Relaxed structures from a DFT study of the gas-phase oxidative addition Ir(Me-amd)(CO)2 + SiH2Cl2 → Ir(Me-amd)(SiH2Cl)Cl(CO)2; Me-amd: N,N'-dimethylacetamidinate

They can include metastable forms and fragments. Learned potentials proposed many of the starting structures.

A free molecule (6 C, 2 Cl, 11 H, 1 Ir, 2 N, 2 O and 1 Si atoms, singlet), relaxed in ωB97X-D3(BJ):
25
pbc="F F F"
Ir -0.386 1.184 -0.589
C 1.054 -1.293 -2.023
H 0.387 -1.338 -2.897
H 1.392 -2.318 -1.804
H 1.933 -0.677 -2.28
N 0.341 -0.725 -0.903
C 0.641 -0.908 0.378
C 1.552 -1.959 0.923
H 1.5 -2.876 0.321
H 1.295 -2.202 1.962
H 2.586 -1.581 0.898
N 0.042 0.045 1.08
C 0.297 0.4 2.455
H -0.596 0.891 2.869
H 1.153 1.092 2.529
H 0.507 -0.491 3.066
C -0.97 2.836 0.167
O -1.281 3.811 0.658
C -0.72 1.779 -2.364
O -0.911 2.085 -3.441
Cl 1.965 1.877 -0.569
Si -2.499 0.211 -0.317
H -3.486 0.5 -1.391
H -2.404 -1.259 -0.154
Cl -3.392 0.918 1.427
